optB88-vdW on rev-vdW-DF2 geometries predicts that an ordered monolayer of the alcohol C18H38O (R-OH → RO* + H*, R = octadecyl, H* on a surface anion) on bare AlN(10-10) (4.32 molecules per nm², 2 per cell) (remark: not checked against measurements) has a reaction energy per molecule (from the uncoated surface and the gas, negative if favourable) of -5.29 eV. r²SCAN molecular dynamics gives the recoil ejection of O from the surface of aminated monoclinic HfO2(001) with 3.8 bridging NH2 per 100 Å² and 3.8 bridging OH per 100 Å² (1.06 nm² slab at 0 K, O launched along the outward normal from 1.25 Å below the top atom, 2 bonds to substrate Hf) (remark: not checked against measurements) a threshold recoil energy of 10.8 eV and a ratio of the threshold recoil energy to the frozen-atom removal energy of 1.12. LAK ΔSCF on r²SCAN geometries gives a Zn atom (neighbours O at 1.85, 1.89 and 1.98 Å; nearest metal Zn at 2.91 Å; 2.8 Å from the defect) at interstitial H (charge +1; as a hydroxyl; nearest metals Zn at 2.3 Å, In at 2.7 Å, Zn at 2.8 Å, In at 2.9 Å and Zn at 3.0 Å) in amorphous indium zinc oxide with an atomic In:Zn ratio of 1:2 (remark: not checked against measurements; a learned potential made the glass; includes a lasting rearrangement of the glass; without the cell's charged background, about 0.2 eV higher per unit of positive charge) a core-level Zn 2p binding-energy shift (relative to its element's mean in the defect-free film) of 0.52 eV. HSE06 (relaxed in HSE06) gives V_O in amorphous Ga-Zn-O (Ga:Zn = 1:5 at. ratio) (average over samples) (remark: a learned potential made the glass; not checked against measurements; the RPA puts such levels lower in energy) a transition level below conduction band (+2/0, between each charge's most stable site) of 0.04 eV. rev-vdW-DF2 predicts that the TS geometry for migration of atomic nitrogen into the IrSi(011) surface terminated by Si (axes b < a < c, the most weakly bound atom of an adsorbed layer of 5.1 N atoms/nm² (4 per cell), with the others left on the surface, between its most stable site on the surface and that up to 2.15 Å deep) (remark: the layer reconstructs the surface, and other reconstructions may be lower; a whole plane shifted sideways, so it may depend on the slab's size; the saddle leads to a state with another adatom moved) has a height of N above the clean surface's top atoms of -1.54 Å, a distance from N to the nearest Si of 1.75 Å, a distance from N to the nearest Ir of 1.99 Å, a distance from N to the nearest other N of the layer of 2.43 Å and a Bader charge of N of -1.45 e. HSE06 predicts that Ba incorporated on the Al sublattice in Ga3AlP4 (P-43m, no. 215) (ordered alloy) (remark: a charge may not be stable; a further charge may be stable; not checked against measurements) has a highest stable charge of 1 e. HSE06 predicts that Si on Ga's site next to a vacancy of Ga in zinc-blende GaP (F-43m) (charge +1, spin 3/2, about Cs symmetry, nucleus: Ga with 4 P at 2.34 to 2.39 Å, 5.98 Å from the atom with the most spin, mean of 2 alike) (remark: the ground state is unsure; the isotropic part lacks core polarization) has an isotropic ⁶⁹Ga hyperfine coupling a of -18.9 MHz and an axial ⁶⁹Ga hyperfine coupling b (A∥ = a + 2b) of 1.15 MHz. PBEsol on rescaled r²SCAN geometries (VASP) gives N_Si at the (111) extrinsic stacking fault in Si (Fd-3m, no. 227) (0 charge state, its own carrier present, heavy-doping regime) (remark: not checked against measurements) a segregation energy (on the site nearest the fault plane, negative if bound) of -0.052 eV and a segregation energy (on the lowest site near the fault, negative if bound) of -0.064 eV. r²SCAN+rVV10 gives the reaction Ge-Ge + H2S → Ge-SH + H-Ge of one molecule with one Ge-Ge bond in a-GeSe (at a representative 2.6 Å bond whose attacked Ge binds 3 Se and 1 Ge and whose leaving Ge binds 2 Se and 1 Ge at 94° and 103° to the bond) (remark: this method missed its lab check on reaction energies; a learned potential made the glass; the attacked bond doesn't fully break) a reaction energy (from the free gas and the empty glass, negative if favourable) of 1.40 eV. r²SCAN+rVV10 gives the band of the bend of OH bonded to Ga (the higher in wavenumber of 2 such; one mode per cell) at the reacting site before the step O-H* + Si(OEt)4 → O-Si(OEt)3* + EtOH on a-InGaZnO4 with 6.9 surface OH sites per nm² (lateral cell size 1.2 nm²) (remark: such values missed their lab check in r2SCAN+rVV10; one small patch, and a learned potential made the glass) a harmonic wavenumber of 987 cm-1 and a harmonic wavenumber with D in place of H of 732 cm-1. r2SCAN predicts that interstitial Mg diffusion in ZrB2 (P6/mmm, no. 191) has a Bader charge of Mg (at the transition state) of 1.47 e, a magnetic moment of Mg (at the transition state) of 0 μB, a relaxation volume (at the transition state) of 19.1 Å³, a shortest Mg-Zr distance (at the transition state) of 2.11 Å and a shortest Mg-B distance (at the transition state) of 2.12 Å. r²SCAN ΔSCF on r²SCAN+rVV10 geometries gives an O atom (in H3O2Si; bonded to O and Si) of the adsorbed product of the step O-SiH3* + H2O2 → O-SiH2(OOH)* + H2 (earlier: SiH3(NiPr2) binds at O-H and loses NiPr2 as HNiPr2) on α-cristobalite SiO2(101) surface with 4.9 single silanol groups per nm² (adsorption density 0.61 nm⁻²) (remark: its lab check passed, but had no case like this; the product may have lower forms; less sure, as electrons probably drifted into a level that the hole pulls down) a core-level O 1s binding energy (from the vacuum level of the adsorbate-free surface, calibrated to one measured line) of 539.15 eV, a core-level O 1s binding-energy shift (relative to the substrate's own line) of 1.18 eV and a final-state (screening) part of the O 1s shift (relative to the substrate's own line) of 0.09 eV. harmonic transition-state theory on RPBE//rev-vdW-DF2 predicts that the reaction Ni(CH2CHCH2)2* → Ni(CH2CHCH2)* + CH2CHCH2* on Ni-terminated δ-Ni2Si(100) (axes b < a < c) precovered with 13.4 Si per nm² (1.05 nm² cell) (remark: the surface itself rearranges; may be too fast, as any rise to the separated fragments isn't counted) has a log10 of the forward rate constant in s⁻¹ (200 °C) of 6.4, a log10 of the forward rate constant in s⁻¹ (300 °C) of 7.5, a log10 of the forward rate constant in s⁻¹ (400 °C) of 8.3 and a log10 of the reaction probability per collision from the gas (300 °C) of 0.0. HSE06 predicts that P incorporated on the Ge sublattice neighboring a vacant Si site in zincblende SiGe (chemically ordered alloy, total spin moment of 0 μ_B in the +1 charge state and 1 μ_B in the 0 charge state) (remark: such values missed their lab check) has an emission width at 0 K (electron capture at charge +1) of 0.11 eV. ωB97X-D3(BJ) predicts that the gas-phase ligand exchange Ta(N(CH3)2)5 + Si2H6 → TaH(N(CH3)2)4 + CH3N(CH3)SiH2SiH3 has a Ta-H distance (new bond in the first product) of 1.78 Å, a Ta-H Mayer bond order (new bond in the first product) of 0.99, a Hirshfeld charge on the Ta in the first product of 0.65 e, a Si-N distance (new bond in the second product) of 1.72 Å, a Si-N Mayer bond order (new bond in the second product) of 1.12 and a Hirshfeld charge on the Si at the reaction site in the second product of 0.26 e. r²SCAN + T-matrix and Boltzmann transport gives Si incorporated on the Al sublattice in zincblende AlSb (charge state -1, Si relaxed off-center, resembling an interstitial–vacancy pair, free-carrier scattering neglected) (remark: this method missed its lab check on dopants that give free carriers; the defect's scattering is probably a little low) a lattice thermal conductivity at 300 K (1e17 defects/cm³) of 62.2 W/(m K), a lattice thermal conductivity at 300 K (1e18 defects/cm³) of 57.9 W/(m K), a lattice thermal conductivity at 300 K (1e19 defects/cm³) of 38.9 W/(m K), a lattice thermal conductivity at 300 K (1e20 defects/cm³) of 15.0 W/(m K) and a lattice thermal conductivity at 300 K (1e21 defects/cm³) of 5.11 W/(m K). rev-vdW-DF2 gives an ordered monolayer of the thiol C11H25NS (R-SH → RS* + ½ H2, R = 11-aminoundecyl) on unmodified molybdenum (110) (Γ = 4.09 molecules nm⁻², 2/cell) (remark: this kind of calculation missed its lab check; such tilts were far too large) a mean tilt of the tails from the surface normal of 44 degrees. LAK + Landauer transport gives the Σ81 (778)[1-10] symmetric tilt grain boundary in bcc Ta (remark: the same calculation in r2SCAN missed its lab check; a lower structure may exist; may depend on the cell's size) a specific resistance of 1.27 fΩ m², a mean electron reflection probability of 67.4 % and a Landauer conductance per area of 0.5327 ×10¹⁵ S/m². HSE06 on r²SCAN geometries predicts that a Ga atom (bonded to 4 O; 3.42 Å from the defect) at interstitial H (charge -1; as H on metal; nearest metals Zn at 1.6 Å, Zn at 1.8 Å, Ga at 3.2 Å, Ga at 3.4 Å and Zn at 3.5 Å) in amorphous gallium zinc oxide with an atomic Ga:Zn ratio of 1:2 (remark: such values missed their lab check; a learned potential made the glass; usually not the lowest form at this charge; includes a lasting rearrangement of the glass) has a quadrupole coupling C_Q of ⁷¹Ga of 9.8 MHz. rev-vdW-DF2 gives the reaction SiBr2CH3* → SiBrCH3* + Br* on Mo/Si-terminated tetragonal MoSi2(110) (remark: this method missed its lab check; no saddle, and the path may rise further) an energy of the proposed path's top above the adsorbed reactant of 0.14 eV. ωB97X-D3(BJ) gives gas-phase ligand exchange between Ti(CH3)Cl3 and Al(N(CH3)2)3 to form Ti(N(CH3)2)(CH3)Cl2 and Al(N(CH3)2)2Cl a Ti-Cl distance (reacting bond in the first reactant) of 2.17 Å, a Ti-Cl Mayer bond order (reacting bond in the first reactant) of 1.15, a Hirshfeld charge on the Ti in the first reactant of 0.45 e, a Al-N distance (reacting bond in the second reactant) of 1.78 Å, a Al-N Mayer bond order (reacting bond in the second reactant) of 1.11 and a Hirshfeld charge on the Al in the second reactant of 0.58 e. HSE06 on r²SCAN geometries gives an O atom (bonded to 1 Ga and 2 Zn at 1.83 to 1.90 Å) in amorphous gallium zinc oxide with an atomic Ga:Zn ratio of 1:1 (defect-free, melt-quenched sample 3) (remark: such values missed their lab check; a learned potential made the glass; the sign means little, as η is near 1) a quadrupole coupling C_Q of ¹⁷O of 4.34 MHz. r²SCAN on HSE06 geometries predicts that Mn incorporated on the Ga sublattice neighboring Si incorporated on the Ga sublattice in wurtzite GaN (P6_3mc, no. 186) (charge +1, spin 2, about Cs symmetry, nucleus: Ga with 4 N at 1.94 to 1.98 Å, 3.19 Å from the atom with the most spin) (remark: the isotropic part lacks core polarization; in a test radical the isotropic part was over 25% off the all-electron value) has an isotropic ⁶⁹Ga hyperfine coupling a of 15.5 MHz and an axial ⁶⁹Ga hyperfine coupling b (A∥ = a + 2b) of 0.68 MHz. PBEsol + non-self-consistent spin-orbit coupling on rescaled r²SCAN geometries predicts that a freestanding 0.42 nm thick membrane with (01-12) surface orientation, made of Pt2Al3 (P-3m1, no. 164) (6 atomic layers thick, [01-1-1] transport direction, T = 300 K) (remark: not checked against measurements) has a ballistic conductance per width (Fermi level shifted by -0.2 eV) of 2.32 G₀/nm, a ballistic conductance per width (Fermi level shifted by -0.1 eV) of 2.42 G₀/nm, a ballistic conductance per width (Fermi level shifted by +0.1 eV) of 2.43 G₀/nm and a ballistic conductance per width (Fermi level shifted by +0.2 eV) of 2.33 G₀/nm. TASK on r²SCAN+rVV10 geometries gives 2H-WSe2 (P63/mmc) with Si on 2.08% of the Se sites (6.7×10²⁰ cm⁻³) (bulk layered crystal, periodic array of neutral dopants, at the undoped r2SCAN+rVV10 lattice, no spin-orbit coupling) (remark: not checked against measurements) a band velocity relative to the undoped band's (corrected for the array's band folding, valence band, at the level that one hole per dopant would reach) of 0.76, a spectral weight kept by the unfolded band (valence band, at the level that one hole per dopant would reach) of 72 %, a share of the band on Si (valence band, at the level that one hole per dopant would reach) of 1.4 % and a share of the band on the replaced atom before doping (valence band, at the level that one hole per dopant would reach) of 0.5 %. PBEsol on rescaled r²SCAN geometries gives a freestanding 0.61 nm thick membrane with (001) surface orientation, made of PdSi (Pnma, no. 62) (8-atomic-layer slab, Si-terminated on both sides, unrelaxed spacing of 0.73 Å to the subsurface Pd layer) a density of states at the Fermi level of 0.435 states/(eV atom). r²SCAN+rVV10 on rev-vdW-DF2 geometries gives an ordered monolayer of the carboxylic acid C12H24O3 (R-COOH → RCOO* + ½ H2, R = 11-hydroxyundecyl) on clean RuAl(110) (Γ = 3.19 molecules nm⁻², 2/cell) (remark: this kind of calculation missed its lab check; r2SCAN+rVV10's magnetism here may be an artefact; such changes were mostly too negative) a change in work function on coating of -1.12 eV. PBEsol on rescaled r²SCAN geometries gives one additional F atom incorporated in an amorphous Ru37Ta37N26 matrix (in one cell, at the highest saddle of the easiest endless path, with nearby atoms Ta 2.07, Ta 2.13, Ru 2.14, Ru 2.24 Å away, without zero-point energy) (remark: not checked against measurements; for H in metallic glasses such barriers are mostly above the measured ones; a learned potential made the glass) an activation energy of permeation (per atom, from F2 gas) of 0.61 eV and an activation energy of diffusion of 3.00 eV. r2SCAN predicts that polar orthorhombic (Pca21) Hf0.5Zr0.5O2 with Y on 6.25% of the cation sites and Cl on 3.12% of the anion sites (no applied stress, one SQS realization with cell contents Hf15Zr15Y2O62Cl2) (remark: not checked against measurements) has a Hill bulk modulus of 192 GPa and a Hill shear modulus of 103 GPa. rev-vdW-DF2 gives an ordered monolayer of the alcohol C4H10O (R-OH → RO* + ½ H2, R = butyl) on unmodified gold (111) (remark: not checked against measurements; without the herringbone reconstruction; a small difference, which magnifies errors) a reaction energy per added molecule (on going from 3.92 to 4.58 per nm², negative if favourable) of 0.5 eV and a reaction energy per added molecule (on going from 4.58 to 5.49 per nm², negative if favourable) of 0.8 eV. r²SCAN+rVV10 predicts that a Zr atom (bonded to 3 N, H and 2 C, and to W of the surface) of intact adsorbed ZrCp(NMe2)3 on bare W(110) (coverage 0.88 per nm²) (remark: partly dissociated, with a bond stretched by over 18%) has a height above the adsorbate-free surface's top heavy atom of 2.6 Å. rev-vdW-DF2 predicts that the band of the symmetric Ru-N stretch of N bonded to two C and two Ru (mixed with the Ru-C stretch of CH2 bonded to N and Ru; one mode per cell) at the reacting site after the step NMe2* → MeN=CH2* + H* (earlier: NMe2 is adsorbed alone) on Ru(0001) (clean) (lateral cell size 1.0 nm²) (remark: such values missed their lab check in r2SCAN+rVV10; the product may have lower forms) has a harmonic wavenumber of 433 cm-1.